Computed values

monoclinic hafnia, substitutional Cd on the Hf site, total magnetic moment 2 μB for q = +2 and 1 μB for q = +1
functional: DD-r²SCAN + one-dimensional multiphonon theory with HSE06 coupling
remark: the same atoms are lower as another defect; the host also self-traps holes; from an extrapolated curve; such values missed their lab check badly, and real capture can be far faster
hole-capture cross section of the +1 charge state at room temperature, direct multiphonon process: 1.2e-17 cm²

β-Si3N4 (P63/m), S on N's site, on the N site with 3 Si neighbours at a mean 1.74 Å, net spin 1 μB at charge -2 and 0 μB at charge -3, in a metastable form at charge -2
functional: DD-r²SCAN + one-dimensional multiphonon theory with HSE06 coupling
remark: it has rearranged away from the named sites; one charge is never the lowest (negative U); a lower electronic state was found; the repulsion is overstated; depends on where the coupling is taken; such values missed their lab check badly, and real capture can be far faster
direct NMP electron capture cross section, 300 K, charge state -2: 7.2e-20 cm²

wurtzite GaN (P63mc), In on Ga's site next to a vacancy of N, net spin 0 μB at charge +3 and 1 μB at charge +2
functional: r²SCAN + one-dimensional multiphonon theory with HSE06 coupling
remark: one charge would lose its carrier to a band; from an extrapolated curve; other routes probably dominate; such values missed their lab check badly, and real capture can be far faster
direct NMP electron capture cross section, 300 K, charge state +3: 1.7e-24 cm²

4H-silicon carbide, interstitial Si, total magnetic moment 1 μB for q = +1 and 0 μB for q = 0
functional: HISS + one-dimensional multiphonon theory with HSE06 coupling
remark: a lower state was found; one charge is never the lowest (negative U); other routes probably dominate; such values missed their lab check badly, and real capture can be far faster
direct NMP electron capture cross section, 300 K, charge state +1: 8.3e-19 cm²